{"formula": "LaNi2Sn", "sg": "Pnma", "xc": "r²SCAN", "size of the Ni NMR quadrupolar coupling CQ [MHz]": 18.4, "Ni NQR frequency ν_NQR (highest line) [MHz]": 9.51, "electric field gradient (EFG) Vzz at tin nuclei [×10²¹ V/m²]": 11.8, "asymmetry parameter of the electric field gradient at Sn": 0.35}
{"formula": "SrLa5Mg6", "sg": "Immm", "xc": "r²SCAN", "5d orbital population per La atom (occupied states)": 2.8, "occupied La 5d band center relative to the Fermi level [eV]": -1.06, "4f orbital population per La atom (occupied states)": 0.1, "occupied La 4f band center relative to the Fermi level [eV]": -0.59}
{"formula": "LaScZn2", "sg": "P4/mmm", "xc": "r²SCAN", "mean net atomic charge of La from Bader analysis [e]": 1.06, "mean net atomic charge of Sc from Bader analysis [e]": 1.44, "mean net atomic charge of Zn from Bader analysis [e]": -1.25}
{"formula": "La8GeAs3Se4", "sg": "R-3m", "xc": "r2SCAN+rVV10", "small-sphere absorption in water over the 400–700 nm range [μm²/μm³]": 11, "small-sphere absorption in water over the 700–1350 nm range [μm²/μm³]": 16}
{"formula": "BaV2F7", "sg": "P21/c", "xc": "r2SCAN+U", "electric field gradient (EFG) Vzz at barium nuclei [×10²¹ V/m²]": 7.46, "asymmetry parameter of the electric field gradient at Ba": 0.28, "size of the Ba NMR quadrupolar coupling CQ [MHz]": 42.6, "Ba NQR frequency ν_NQR (highest line) [MHz]": 21.6}
{"formula": "Ti2Rh2In", "sg": "P4/mbm", "xc": "r²SCAN", "elastic stiffness constant C11 [GPa]": 241, "elastic stiffness constant C12 [GPa]": 140, "elastic stiffness constant C13 [GPa]": 113, "elastic stiffness constant C33 [GPa]": 274, "elastic stiffness constant C44 [GPa]": 47.0, "elastic stiffness constant C66 [GPa]": 54.5}
{"formula": "RbFeRu2O8", "sg": "C2/m", "xc": "r2SCAN+U", "nearest-neighbour bond length d(Ru–O) [Å]": 1.72, "nearest-neighbour bond length d(Fe–O) [Å]": 1.96, "nearest-neighbour bond length d(Rb–O) [Å]": 2.96}
{"formula": "ThPd2Si2", "sg": "I4/mmm", "xc": "r²SCAN", "electric field gradient (EFG) Vzz at palladium nuclei [×10²¹ V/m²]": -0.17, "asymmetry parameter of the electric field gradient at Pd": 0.00, "size of the Pd NMR quadrupolar coupling CQ [MHz]": 2.77, "Pd NQR frequency ν_NQR (highest line) [MHz]": 0.830, "electric field gradient (EFG) Vzz at silicon nuclei [×10²¹ V/m²]": 1.30, "asymmetry parameter of the electric field gradient at Si": 0.00}
{"formula": "Sc3ZnGa3Ge2", "sg": "P-62m", "xc": "r²SCAN", "elastic stiffness constant C11 [GPa]": 150, "elastic stiffness constant C12 [GPa]": 69.9, "elastic stiffness constant C13 [GPa]": 55.2, "elastic stiffness constant C33 [GPa]": 163, "elastic stiffness constant C44 [GPa]": 46.7}
{"formula": "La2Rh3IrAs4", "sg": "P-4m2", "xc": "r²SCAN", "bulk resistivity times mean free path along the axis where the product is largest [×10⁻¹⁶ Ω m²]": 35.1, "degree of transport spin polarisation [%]": -5}
{"formula": "Hg2Tl6Te3", "sg": "P-1", "xc": "r2SCAN+rVV10", "color coordinate L*": 79, "CIE a*": 0.00, "CIELAB b*": -3, "C* (CIELAB color)": 3}
{"formula": "YSc2AgO", "sg": "P4/mmm", "xc": "r²SCAN", "electric field gradient (EFG) Vzz at oxygen nuclei [×10²¹ V/m²]": -0.52, "asymmetry parameter of the electric field gradient at O": 0.00, "size of the O NMR quadrupolar coupling CQ [MHz]": 0.319, "O NQR frequency ν_NQR (highest line) [MHz]": 0.096}
{"formula": "CeTm3S6", "sg": "P21/m", "xc": "r²SCAN", "effective mass of electrons [m_e]": 0.75}
{"formula": "C8H12Br4CuN6", "sg": "P21/c", "xc": "HSE", "theoretical smallest direct gap [eV]": 2.34}
{"formula": "yaroshevskite (Cu9V4O18Cl2)", "xc": "r2SCAN+U", "E_f [eV/atom]": -1.46}
{"formula": "Mg3PN", "sg": "R-3c", "xc": "r²SCAN", "electric field gradient (EFG) Vzz at nitrogen nuclei [×10²¹ V/m²]": -0.33, "asymmetry parameter of the electric field gradient at N": 0.00, "size of the N NMR quadrupolar coupling CQ [MHz]": 0.161, "N NQR frequency ν_NQR (highest line) [MHz]": 0.121}